{"formula": "boron-doped AlN, hexagonal BN-like polymorph with planarity enforced, 8.33% cation-site doping", "case": "Al₄₄B₄N₄₈ SQS supercell, one configuration, coherent with wurtzite (0001) at +3% biaxial strain", "xc": "DFT-LDA", "remark": "not checked against measurements", "a [angstrom]": 3.137, "c lattice parameter [angstrom]": 4.326}
{"formula": "clean (0001)-oriented α-Al₂O₃ surface", "case": "surface Al atom (bonded to 3 O, and to Cl of the adsorbate; 0.4 Å above the adsorbate-free surface's top heavy atom; one of 3 alike) beside intact adsorbed HfCl4, 0.73 nm⁻² coverage", "xc": "r²SCAN on r²SCAN+rVV10 geometries", "remark": "at best metastable, as a reacted form is lower", "ground-state Bader charge of Al [e]": 2.46, "q_Bader(Al) with the core hole (hole charge included) [e]": 2.86}
{"formula": "otherwise Cl-covered Ge(001)-2×1", "case": "reaction SiH4(g) → SiH3* + H* (dissociative adsorption) at the two atoms of one dimer (bare Ge and bare Ge), 2.56 nm² cell", "xc": "RPBE//r²SCAN+rVV10", "remark": "r2SCAN+rVV10 missed its lab check on barriers", "apparent barrier referenced to separated reactants [eV]": 0.68, "reverse activation barrier Ea(rev) [eV]": 1.54}
{"formula": "gaseous RhCl2(NH2)⁺", "case": "doublet, cation of: amidodichlororhodium", "xc": "ωB97X-D3(BJ)", "ZPVE [eV]": 0.789, "lowest harmonic vibrational frequency [cm-1]": 75, "maximum harmonic wavenumber ν̃_max [cm-1]": 3585}
{"formula": "Ni₁₃Ga₉", "sg": "C2/m", "case": "r2SCAN-relaxed structure, b < c < a", "xc": "LAK", "ρ0λ from the directionally averaged conductivity in the constant-mean-free-path approximation [×10⁻¹⁶ Ω m²]": 17.5}
{"formula": "F on O's site in amorphous In-Ga-Zn oxide (In:Ga:Zn = 2:3:1)", "case": "charge -1, as a fluoride ion, with two electrons trapped near it, with F bonded to In at 2.22 Å, In at 2.25 Å", "xc": "r2SCAN meta-GGA", "remark": "a learned potential made the glass; the ion has left its site, so it's more like an interstitial near a neutral vacancy", "highest harmonic vibrational frequency of the defect atoms (host fixed) [cm-1]": 309, "q_Bader of that F [e]": -0.81}
{"formula": "gas-phase reaction Sn(iPr)Cl3 → SnCl3 + iPr", "xc": "PBE0-D3(BJ)", "d(Sn-C) to the leaving ligand in the reactant [angstrom]": 2.149, "total bond order to the leaving ligand (Wiberg-Mayer analysis)": 0.81, "reciprocal of the compliance constant of the bond that breaks [N/m]": 190, "net charge on the dissociating ligand in the undissociated reactant from Bader analysis [e]": -0.17, "ΔE_elec for dissociation into unrelaxed fragments [kJ mol⁻¹]": 285}
{"formula": "bare Ru(0001)", "case": "reaction Mo(PhEt)2 → C16H19Mo* + H* (by C-H scission; Mo(PhEt)2 = bis(ethylbenzene)molybdenum), 1.01 nm² cell, gas at 10 Pa", "xc": "transition-state theory on r²SCAN+rVV10", "remark": "this method missed its lab check on sticking probabilities; a structure isn't fully relaxed; crowded by its periodic images; the adsorbed molecule has a nearly broken bond", "log10(r_net / s⁻¹) per site at 150 °C, competing reactions neglected": 4.2, "log10(r_net / s⁻¹) per site at 250 °C, competing reactions neglected": 4.1, "log10(r_net / s⁻¹) per site at 350 °C, competing reactions neglected": 4.1, "log10(r_net / s⁻¹) per site at 450 °C, competing reactions neglected": 4.0}
{"formula": "amorphous SiO₂ surface with an OH density of 4.1 nm⁻²", "case": "reaction C3H9Si* + H2 → C3H10Si + H* at a full inhibitor layer of (dimethylamino)trimethylsilane (bound by SiMe3(NMe2) + H* → SiC3H9* + C2H7N; 2.8 per nm²), surface cell area 1.45 nm²", "xc": "optB88-vdW//r²SCAN+rVV10", "remark": "r2SCAN+rVV10 missed its lab check on layers' densities and losses; one patch of a glass that a learned potential made; the slab has a lower form", "activation barrier from the adsorbed state [eV]": 2.49, "transition-state energy referenced to the reactants at infinite separation [eV]": 2.44, "energy of the adsorbed products relative to the separated reactants [eV]": 0.81, "overall energy change of reaction from isolated reactants to isolated products [eV]": 1.40, "E_des of the gaseous product [eV]": 0.58}
{"formula": "initially bare HfO₂(-111) (monoclinic phase) + 1.5 HF/nm² adsorbed", "case": "1.31 nm² supercell", "xc": "r²SCAN+rVV10", "⟨q_Bader⟩, added F, CN_Hf = 1 [e]": -0.77, "mean F-Hf bond length for added fluorine bonded to 1 Hf [angstrom]": 2.003}
{"formula": "amorphous phase of In-Ga-Zn-O with 1:2:1 cation stoichiometry", "case": "Ga atom (with a share of the trapped electrons; neighbours O at 1.88, 1.88 and 1.89 Å; nearest metal In at 2.67 Å; 1.57 Å from the defect) at an O vacancy (charge 0; the missing O was bonded to 1 In, 2 Ga and 1 Zn; nearest metals Ga at 1.6 Å, In at 1.6 Å, Zn at 1.9 Å, Ga at 3.2 Å and Ga at 3.2 Å)", "xc": "HSE06 on r²SCAN geometries", "remark": "such values missed their lab check; a learned potential made the glass; includes a lasting rearrangement of the glass", "C_Q (e²qQ/h) of ⁷¹Ga [MHz]": 7.2, "asymmetry ηQ of the quadrupole coupling tensor": 0.37}
{"formula": "CH₄ adsorbate on a clean bixbyite In₂O₃(111) slab", "case": "not dissociated, surface concentration 0.56E14 cm-2", "xc": "r²SCAN+rVV10", "closest-contact distance between adsorbate C and surface In atoms not bonded to each other [angstrom]": 3.25, "largest change in C–H bond distance upon adsorption [angstrom]": 0.006}